r²SCAN+rVV10//rev-vdW-DF2 gives BH3 adsorbed on the Mo(110) surface precovered with 10.7 × 10^14 O atoms/cm² (surface cell area 1.12 nm²) (remark: the same calculation in rev-vdW-DF2 missed its lab check on clean surfaces; the layer rearranges into a higher form than its reference, and a lower one may exist; the layer has a lower arrangement that the search missed) a ΔΔE_ads vs. clean surface (positive = weaker binding) of 0.77 eV.